1. Au2InGaTe4 (I-42m): PET-OMat-S (machine-learned potential) (remark: without LO-TO splitting) highest zone-center phonon 182 cm-1
2. orthorhombic Ba-Cu-Ga compound Ba2Cu3Ga (Pmm2, No. 25): r2SCAN density 5.819 g/cm³, mean distance to the nearest neighbour 2.804 Å, lattice constant a 4.470 Å, lattice constant b 4.519 Å, lattice constant c 7.559 Å, mean distance from the Cu site to its 3 nearest neighbours 2.558 Å
3. tetragonal BeAg2SnSe4 (beryllium silver tin selenide) (I-4, No. 82): PBEsol calculated band gap 0.36 eV
4. orthorhombic MoWO5 (molybdenum tungsten oxide) (Amm2, No. 38): PBEsol density of states within about 0.2 eV of the Fermi level 0.316 states/eV per atom, shear modulus (Hill average) 90.25 GPa, Young's modulus (Hill average) 240.2 GPa, Poisson's ratio (Hill average) 0.331, longitudinal speed of sound in a polycrystal 7.381 km/s, transverse speed of sound in a polycrystal 3.714 km/s
5. tetragonal Ba2SeH2 (I4/mmm, No. 139), under biaxial strain of +1% in the (100) plane: r2SCAN volume 24.7 Å³/atom
6. orthorhombic W3NbC4 (tungsten niobium carbide) (Amm2, No. 38): r2SCAN electron-phonon coupling constant λ 0.382, electrons' mean free path at 300 K 8.409 nm
7. orthorhombic Zr2InB2 (zirconium indium boride) (Cmmm, No. 65): r2SCAN-L density of states within about 0.2 eV of the Fermi level 0.346 states/eV per atom
8. NiAs-type CrTe: r2SCAN magnetic moment 2.00 μB/atom [observed: saturation moment per atom 1.25 μB]
9. Mn6Ga2SnSi3 (Cmmm): LDA density of states within about 0.4 eV of the Fermi level 0.957 states/eV per atom, spin polarisation near the Fermi level -39.20 %, largest spin moment on one atom 1.626 μB
10. Sc3Sb2S (Immm), on the lattice of Sc3As2S: optB88-vdW density of states within about 0.2 eV of the Fermi level 0.347 states/eV per atom
11. monoclinic ZnCdO4 (zinc cadmium oxide) (P21/c, No. 14): PBEsol+D3(BJ) formation energy -0.90 eV/atom
12. La5AgS8 (I-4): PBEsol mean electronic relative permittivity 8.890, long-wavelength refractive index (mean over directions) 2.982, birefringence (extraordinary less ordinary index) -0.042
13. monoclinic Sn2Pb2Se2TeS (Cm, No. 8), -0.8% strain applied along the [010] axis: HSE06 volume 29.1 Å³/atom
14. Al4PAs2Sb (P-42m): PBEsol electron effective mass 0.18 m_e
15. trigonal Zn3Be3S4Te2 (P3m1, No. 156): WC hole mass (harmonic mean over directions) 0.356 m_e
16. half-Heusler RhZrSb, under biaxial strain of +0.5% in the (110) plane: r2SCAN volume 20.9 Å³/atom
17. RhCu2Al4 (Cmmm): sX-LDA density of states within about 0.2 eV of the Fermi level 0.212 states/eV per atom
18. cubic Ta-Nb-Mo-Pd compound TaNbMoPd (F-43m, No. 216): PBEsol formation energy -0.10 eV/atom
19. trigonal Mg-Au-Cu compound Mg3AuCu2 (P-3m1, No. 164): LDA density of states within about 0.2 eV of the Fermi level 0.297 states/eV per atom
20. tetragonal CuInSnS4 (copper indium tin sulfide) (I-4, No. 82): PBEsol bulk modulus 35 GPa
21. orthorhombic Rb2TaNbO6 (rubidium tantalum niobium oxide) (Amm2, No. 38): MACE-MPA-0+D3(BJ) (machine-learned potential) formation energy -2.69 eV/atom
22. trigonal RbAg3Te2 (rubidium silver telluride) (P-3m1, No. 164), (0001) biaxial strain, ε∥ = +1.6%, ε⊥ = 0: r2SCAN mean distance to the nearest neighbour 2.869 Å, shortest distance from Rb to its first shell of neighbours 3.812 Å, longest distance from Rb to its first shell of neighbours 3.812 Å
23. perovskite AlTi3C, +0.75% strain applied along the [110] axis: PBEsol density of states within about 0.2 eV of the Fermi level 0.584 states/eV per atom, energy relative to the unstrained cell 0.599 meV/atom, uniaxial stress, positive in tension 1.803 GPa
24. CdZn4Se4Te (Imm2): Stillinger-Weber (force field) bulk modulus 65 GPa
25. trigonal GaB2NP2 (P3m1, No. 156): r2SCAN volume 11.8 Å³/atom
26. In3GaAs3Sb (Pmm2): MACE-MPA-0 (machine-learned potential) volume 29.7 Å³/atom
27. orthorhombic OsAs4 (osmium arsenide) (C2221, No. 20): PBEsol (remark: doubtful) electron effective mass 0.52 m_e
28. tetragonal MgAg2SnSe4 (magnesium silver tin selenide) (I-42m, No. 121): HSEsol volume 26.6 Å³/atom
29. tetragonal Ba-Ir-Sn compound BaIr2Sn2 (I4/mmm, No. 139): HSE06 (remark: without LO-TO splitting) highest zone-center phonon 209 cm-1
30. monoclinic MgTiF6 (magnesium titanium fluoride) (C2/m, No. 12): mBEEF (remark: doubtful) electron effective mass 6.65 m_e
31. orthorhombic Sr2Mg3O5 (strontium magnesium oxide) (Immm, No. 71), -0.8% strain applied along the [001] axis: HSE06 calculated band gap 3.35 eV
32. rhombohedral Ba3SiSe4O (R3m, No. 160): PBEsol elastic constant C44 13.45 GPa, highest zone-centre vibration of the computed cell 846.8 cm⁻¹, Poisson's ratio (Hill average) 0.334, longitudinal speed of sound in a polycrystal 3.416 km/s, transverse speed of sound in a polycrystal 1.707 km/s, elastic Debye temperature 184.4 K